Calculated properties

compound  symmetry  method  remark  result
Cs2IrOCl5(100)  I4mm, No. 107  DFT-r2SCAN  -  surface energy σ 0.13 J/m²
Tb3AuO6  P-1, No. 2  r²SCANh, of the electrons alone, at long wavelengths  -  optical birefringence 0.285; refractive index 2.107
GdRuSn  P4/nmm, No. 129  DFT-r2SCAN  -  B0 85 GPa
WZnAl2  I4/mmm, No. 139  DFT-r2SCAN  -  mass per unit volume 8.63 g/cm3; decomposition energy (negative if stable) -17 meV per atom; atomization energy per atom 4.31 eV atom⁻¹; N(EF) 0.07 per eV per atom
ZrSnO4  P2/c  PBE0  -  high-frequency dielectric constant 4.11; lowest zone-center optical phonon frequency 139 cm^-1; top of the phonon spectrum at Γ with the LO–TO correction applied 766 cm^-1
LiMnVF6  P42nm, No. 102  DFT-HSE06  the magnetic order is undecided  magnetization M 0.33 μ_B/atom
CaGa2Al2  I4/mmm  DFT-r2SCAN  -  net transport spin polarization along the majority-spin direction 0.00 %; smallest unscreened plasma frequency for any polarisation direction 3.11 eV; largest principal plasma frequency 5.16 eV; ρ0λ 19.1 10⁻¹⁶ Ω m²; resistivity × electron MFP, best axis 15.8 10⁻¹⁶ Ω m²; resistivity × electron MFP, worst axis 32.8 10⁻¹⁶ Ω m²
chalcopyrite BeSnP2  -  DD-RSH-CAM with spin-orbit coupling  -  calculated band-gap energy 1.64 eV